Calculated properties

Be8HfSc3 in Fmmm, #69 by HISS -> density of states N(E) averaged over approximately EF ± 0.4 eV 0.409 states/eV per atom
W10O29 in P2/m, #10 by r2SCAN -> density of states N(E) averaged over approximately EF ± 0.4 eV 0.112 states/eV per atom
Ir4Co4Si3Ge in Pm by PBEsol -> density of states N(E) averaged over approximately EF ± 0.4 eV 0.808 states/eV per atom, spin polarisation near the Fermi level -6.56 %, largest atomic spin magnetic moment 0.493 Bohr magnetons
VNi2Si3 in Fmmm, #69 by PBEsol+SOC -> density of states N(E) averaged over approximately EF ± 0.4 eV 0.496 states/eV per atom, largest atomic spin magnetic moment 0.556 Bohr magnetons, magnitude of the largest atomic orbital magnetic moment 0.006 Bohr magnetons
Rh2ZnCoBi8 in I4/mmm by r2SCAN -> density of states N(E) averaged over approximately EF ± 0.4 eV 0.489 states/eV per atom
ZnGeAs2 in Ama2, #40 by LDA -> density of states N(E) averaged over approximately EF ± 0.4 eV 0.123 states/eV per atom
RuIrNi3Al5 in P1, #1 by BEEF-vdW -> density of states N(E) averaged over approximately EF ± 0.4 eV 0.535 states/eV per atom
TiNbCu4Al2 in P4/mmm, #123 by r2SCAN -> density of states N(E) averaged over approximately EF ± 0.4 eV 0.499 states/eV per atom, spin polarisation near the Fermi level 3.85 %, largest atomic spin magnetic moment 0.732 Bohr magnetons